First-principles data

(010)-oriented orthorhombic TiTaNbC3 surface in Imm2, no. 44, 6.6 Å thick layer by PBEsol => work function 3.58 eV
epsilon-Ti2N in P42/mnm, (001) surface, 6.1 Å film by PBE => work function 3.16 eV
(100)-oriented tetragonal CsZr2As2 surface in I4/mmm, no. 139, 9.1 Å thick layer by PBE => work function 3.41 eV
(010)-oriented orthorhombic PtNiSi2 surface in Pmc2_1, no. 26, 5.8 Å thick layer by PBEsol => work function 4.81 eV
(010)-oriented orthorhombic W3GeSi5 surface in Fmm2, no. 42, 20.7 Å thick layer by LDA => work function 4.62 eV
(010)-oriented orthorhombic NiGe surface in Pnma, no. 62, 6.9 Å thick layer by PBE => work function 4.53 eV
BaMg2, (10-10) film, ~11 Å thick by LDA => work function 2.66 eV
(010)-oriented monoclinic ordered NiGe0.5Si0.5 surface in P2_1/m, no. 11, 8.4 Å thick layer by PBEsol => work function 4.75 eV
(100)-oriented orthorhombic RuB2 surface, 8.6 Å thick layer by optB88-vdW => work function 5.25 eV
(100)-oriented rhombohedral Hf5C2N3 surface in R-3m, no. 166, 11.2 Å thick layer by r2SCAN => work function 4.83 eV
(10-10)-oriented trigonal AuCu3Sn4 surface in P-3m1, no. 164, 7.2 Å thick layer by PBE+D3(BJ) => work function 4.09 eV
TaAl in P-6m2, (11-20) surface, 7.3 Å film by WC => work function 4.03 eV